According to DFT-r2SCAN, a Ga atom (bonded to 4 O; 3.70 Å from the defect) at an O vacancy (charge 0; the missing O was bonded to 3 Zn; nearest metals Zn at 1.6 Å, Zn at 1.7 Å, Zn at 2.1 Å, Zn at 3.0 Å and Zn at 3.0 Å) in amorphous In-Ga-Zn oxide (In:Ga:Zn = 1:1:4) (remark: such values missed their lab check; a learned potential made the glass) has a NQCC C_Q for Ga-71 of -14.3 MHz and a quadrupolar asymmetry of 0.26.
According to PBEsol ΔSCF on r2SCAN+rVV10 geometries, a surface Hf atom (bonded to 6 O, and to Cl of the adsorbate; 1.6 Å below the adsorbate-free surface's top heavy atom; one of 2 alike) beside intact adsorbed SOCl2 on hydroxylated (-111) face of monoclinic-phase HfO2 bearing 2.3 terminal and 2.3 bridging OH groups per square nanometer (adsorption density 0.76 nm⁻²) (remark: its lab check passed, but had no case like this; partly dissociated, with a bond stretched by over 18%; its calibration, in a metal, may not carry over; at best metastable, as a reacted form is lower; less sure for a transition metal in a compound) has an E_B(Hf 4f7/2) (adsorbate-free surface E_vac = 0, calibrated to one experimental line) of 21.15 eV.
At the HSE06 on r2SCAN geometries level, an O atom (bonded to 2 In and 1 Ga at 1.94 to 2.09 Å) in amorphous InGaO_x (In/Ga = 3/1) (quenched, defect-free, sample ID 7) (remark: such values missed their lab check; a learned potential made the glass) shows a C_Q(¹⁷O) of 5.42 MHz.
At the transition-state theory on rev-vdW-DF2//r2SCAN+rVV10 level, the reaction O-H* + WF6 → O-WF5* + HF (first ligand exchange) on hydroxylated α-Al2O3(0001), with 5.1 terminal OH and 5.1 bridging OH per nm² (1.37 nm² cell) (remark: r2SCAN+rVV10 missed its lab check on barriers; a lower path may exist) shows a base-10 logarithm of the forward reaction rate constant (s⁻¹) from the adsorbed complex at 300 °C of 7.1 and a base-10 logarithm of the forward reaction rate constant (s⁻¹) from the adsorbed complex at 400 °C of 8.0.
According to DD-r2SCAN, a defect pair of a C monovacancy and Si on the C site in 4H-SiC in P6_3mc, No. 186 (h and k C sites, moment 1 μB for q = +1 and 0 μB for q = 0, metastable structure for q = +1) (remark: such values missed their lab check) has a vertical emission energy for recombination of a conduction band electron with the defect in charge state +1 of 1.43 eV, a vertical photoionization energy for electron emission from charge state 0 of 2.62 eV, a vertical emission energy for radiative hole capture at charge state 0 of 0.89 eV and a vertical photoionization energy for hole emission from charge state +1 of 2.07 eV.
At the r2SCAN+rVV10//rev-vdW-DF2 level, Mo(C6H6) on the Mo/Si-terminated (110) surface of tetragonal MoSi2 (remark: the same calculation in rev-vdW-DF2 missed its lab check) shows a formation energy referenced to solid Mo and gas-phase CH4 and H2 of 6.57 eV.
According to rev-vdW-DF2, the reaction Ir(CH2CHCHCH2)(Cp)* → Ir(cyclo[CCHCHCHCH])(CH2CHCHCH2)* + H* on Ir(111) precovered with 1.9 (Cp) per nm² (cell cross-section 1.61 nm^2) (remark: the layer has a lower arrangement that the search missed) has a C-H bond length in the transition state (breaking bond) of 1.42 Å, a modulus of the imaginary harmonic frequency of the transition structure on a rigid slab of 613 cm⁻¹, a net QTAIM charge on the adsorbate in the transition state of -0.04 e and a zero-point energy contribution to the forward activation barrier of -0.19 eV.
According to ωB97M-V without VV10//ωB97X-D3(BJ), gaseous YH(tBu)2 (name: bis(tert-butyl)hydridoyttrium) has a dipole moment of 2.56 D.